CaMg₂SbAs (No. 156) | r2SCAN+rVV10 | root-mean-square displacement of Ca along one axis at 298 K 0.105 angstrom | root-mean-square displacement of Mg along one axis at 298 K 0.104 angstrom | root-mean-square displacement of Sb along one axis at 298 K 0.093 angstrom | root-mean-square displacement of As along one axis at 298 K 0.091 angstrom
Ba₂SrF₆ (No. 71) | r2SCAN | root-mean-square displacement of Ba along one axis at 298 K 0.088 angstrom | root-mean-square displacement of Sr along one axis at 298 K 0.089 angstrom | root-mean-square displacement of F along one axis at 298 K 0.110 angstrom
BaFeF₅ (No. 14) | r2SCAN+U | root-mean-square displacement of Ba along one axis at 298 K 0.100 angstrom | root-mean-square displacement of Fe along one axis at 298 K 0.091 angstrom | root-mean-square displacement of F along one axis at 298 K 0.130 angstrom
Cs₃In₂Cl₉ (No. 167) | r2SCAN+rVV10 | root-mean-square displacement of Cs along one axis at 298 K 0.161 angstrom | root-mean-square displacement of In along one axis at 298 K 0.129 angstrom | root-mean-square displacement of Cl along one axis at 298 K 0.153 angstrom
zinc hexafluorogermanate (No. 163) | r2SCAN | root-mean-square displacement of Zn along one axis at 298 K 0.088 angstrom | root-mean-square displacement of Ge along one axis at 298 K 0.076 angstrom | root-mean-square displacement of F along one axis at 298 K 0.103 angstrom
SrMn(BO₃)₂ (No. 148) | r2SCAN+U | root-mean-square displacement of Sr along one axis at 298 K 0.085 angstrom | root-mean-square displacement of Mn along one axis at 298 K 0.060 angstrom | root-mean-square displacement of B along one axis at 298 K 0.071 angstrom | root-mean-square displacement of O along one axis at 298 K 0.083 angstrom
Ba2Fe2Ti4O13 (C2/m) | r2SCAN+U | root-mean-square displacement of Ba along one axis at 298 K 0.091 angstrom | root-mean-square displacement of Fe along one axis at 298 K 0.069 angstrom | root-mean-square displacement of Ti along one axis at 298 K 0.065 angstrom | root-mean-square displacement of O along one axis at 298 K 0.081 angstrom
RbGaH2 (Pnma) | r2SCAN | root-mean-square displacement of Rb along one axis at 298 K 0.159 angstrom | root-mean-square displacement of Ga along one axis at 298 K 0.128 angstrom | root-mean-square displacement of H along one axis at 298 K 0.202 angstrom
lead chlorobromide (No. 62) | r2SCAN+rVV10 | root-mean-square displacement of Pb along one axis at 298 K 0.156 angstrom | root-mean-square displacement of Br along one axis at 298 K 0.133 angstrom | root-mean-square displacement of Cl along one axis at 298 K 0.125 angstrom
La₂FeGeO₆ (No. 2) | r2SCAN+U | root-mean-square displacement of La along one axis at 298 K 0.078 angstrom | root-mean-square displacement of Fe along one axis at 298 K 0.069 angstrom | root-mean-square displacement of Ge along one axis at 298 K 0.058 angstrom | root-mean-square displacement of O along one axis at 298 K 0.095 angstrom
MnCr2O8 (P-3) | r2SCAN+U+rVV10 | root-mean-square displacement of Mn along one axis at 298 K 0.079 angstrom | root-mean-square displacement of Cr along one axis at 298 K 0.080 angstrom | root-mean-square displacement of O along one axis at 298 K 0.110 angstrom
AgCuPdF₆ (No. 102) | r2SCAN | root-mean-square displacement of Ag along one axis at 298 K 0.115 angstrom | root-mean-square displacement of Cu along one axis at 298 K 0.093 angstrom | root-mean-square displacement of Pd along one axis at 298 K 0.093 angstrom | root-mean-square displacement of F along one axis at 298 K 0.134 angstrom
Mn3Al2Si3 (P-1) | r2SCAN | root-mean-square displacement of Mn along one axis at 298 K 0.064 angstrom | root-mean-square displacement of Al along one axis at 298 K 0.090 angstrom | root-mean-square displacement of Si along one axis at 298 K 0.075 angstrom
Na₄Al₃Ge₃O₁₂I sodalite | r2SCAN | root-mean-square displacement of Na along one axis at 298 K 0.139 angstrom | root-mean-square displacement of Al along one axis at 298 K 0.084 angstrom | root-mean-square displacement of Ge along one axis at 298 K 0.082 angstrom | root-mean-square displacement of O along one axis at 298 K 0.111 angstrom | root-mean-square displacement of I along one axis at 298 K 0.176 angstrom
Li2Ca2Si2O7 (P6122) | r2SCAN | root-mean-square displacement of Li along one axis at 298 K 0.106 angstrom | root-mean-square displacement of Ca along one axis at 298 K 0.098 angstrom | root-mean-square displacement of Si along one axis at 298 K 0.066 angstrom | root-mean-square displacement of O along one axis at 298 K 0.089 angstrom
rubidium tetrachlorocuprate (No. 64) | r2SCAN+rVV10 | root-mean-square displacement of Rb along one axis at 298 K 0.158 angstrom | root-mean-square displacement of Cu along one axis at 298 K 0.129 angstrom | root-mean-square displacement of Cl along one axis at 298 K 0.152 angstrom
Janus SnSeS (No. 156) | r2SCAN+rVV10 | root-mean-square displacement of Sn along one axis at 298 K 0.111 angstrom | root-mean-square displacement of Se along one axis at 298 K 0.110 angstrom | root-mean-square displacement of S along one axis at 298 K 0.111 angstrom
CsTbS₂ (No. 166) | r2SCAN+rVV10 | root-mean-square displacement of Cs along one axis at 298 K 0.125 angstrom | root-mean-square displacement of Tb along one axis at 298 K 0.086 angstrom | root-mean-square displacement of S along one axis at 298 K 0.093 angstrom
cobalt (No. 213) | r2SCAN | root-mean-square displacement of Co along one axis at 298 K 0.084 angstrom
NaCeSe₂ (No. 166) | r2SCAN+rVV10 | root-mean-square displacement of Na along one axis at 298 K 0.142 angstrom | root-mean-square displacement of Ce along one axis at 298 K 0.092 angstrom | root-mean-square displacement of Se along one axis at 298 K 0.098 angstrom
Gd3AlO (Pm-3m) | r2SCAN | root-mean-square displacement of Gd along one axis at 298 K 0.088 angstrom | root-mean-square displacement of Al along one axis at 298 K 0.095 angstrom | root-mean-square displacement of O along one axis at 298 K 0.079 angstrom
Mg3HgO4 (Pmn21) | r2SCAN | root-mean-square displacement of Mg along one axis at 298 K 0.083 angstrom | root-mean-square displacement of Hg along one axis at 298 K 0.105 angstrom | root-mean-square displacement of O along one axis at 298 K 0.087 angstrom
SrPtIn₂ (No. 63) | r2SCAN | root-mean-square displacement of Sr along one axis at 298 K 0.105 angstrom | root-mean-square displacement of Pt along one axis at 298 K 0.092 angstrom | root-mean-square displacement of In along one axis at 298 K 0.098 angstrom
MnMoN₂ (No. 57) | r2SCAN | root-mean-square displacement of Mn along one axis at 298 K 0.077 angstrom | root-mean-square displacement of Mo along one axis at 298 K 0.044 angstrom | root-mean-square displacement of N along one axis at 298 K 0.061 angstrom
AgCuIn2Sn2S8 (Imm2) | r2SCAN | root-mean-square displacement of Ag along one axis at 298 K 0.128 angstrom | root-mean-square displacement of Cu along one axis at 298 K 0.145 angstrom | root-mean-square displacement of In along one axis at 298 K 0.104 angstrom | root-mean-square displacement of Sn along one axis at 298 K 0.095 angstrom | root-mean-square displacement of S along one axis at 298 K 0.093 angstrom
Ca₃FeRhO₆ (No. 167) | r2SCAN+U | root-mean-square displacement of Ca along one axis at 298 K 0.078 angstrom | root-mean-square displacement of Fe along one axis at 298 K 0.067 angstrom | root-mean-square displacement of Rh along one axis at 298 K 0.055 angstrom | root-mean-square displacement of O along one axis at 298 K 0.085 angstrom
CuInSiSe₄ (No. 82) | r2SCAN+rVV10 | root-mean-square displacement of Cu along one axis at 298 K 0.134 angstrom | root-mean-square displacement of In along one axis at 298 K 0.111 angstrom | root-mean-square displacement of Si along one axis at 298 K 0.102 angstrom | root-mean-square displacement of Se along one axis at 298 K 0.109 angstrom
Li4SrCaSi2O8 (Pbcm) | r2SCAN | root-mean-square displacement of Li along one axis at 298 K 0.098 angstrom | root-mean-square displacement of Sr along one axis at 298 K 0.087 angstrom | root-mean-square displacement of Ca along one axis at 298 K 0.079 angstrom | root-mean-square displacement of Si along one axis at 298 K 0.062 angstrom | root-mean-square displacement of O along one axis at 298 K 0.082 angstrom
Cu₁₁V₆O₂₆ (No. 2) | r2SCAN | root-mean-square displacement of Cu along one axis at 298 K 0.092 angstrom | root-mean-square displacement of V along one axis at 298 K 0.072 angstrom | root-mean-square displacement of O along one axis at 298 K 0.093 angstrom
trigonal yttrium oxyfluoride | r2SCAN | root-mean-square displacement of Y along one axis at 298 K 0.063 angstrom | root-mean-square displacement of O along one axis at 298 K 0.074 angstrom | root-mean-square displacement of F along one axis at 298 K 0.088 angstrom
SrNb8O14 (Pbam) | r2SCAN | root-mean-square displacement of Sr along one axis at 298 K 0.119 angstrom | root-mean-square displacement of Nb along one axis at 298 K 0.053 angstrom | root-mean-square displacement of O along one axis at 298 K 0.074 angstrom
germanium monosulfide (No. 11) | r2SCAN+rVV10 | root-mean-square displacement of Ge along one axis at 298 K 0.119 angstrom | root-mean-square displacement of S along one axis at 298 K 0.116 angstrom